KBiIn2I5Cl (P1, triclinic) by PET-MAD-S 1.6 (machine-learned potential) => formation energy -0.9 eV/atom
CdHg3SSeTe2 (Cm, monoclinic) by PBE0 => calculated band gap 0.8 eV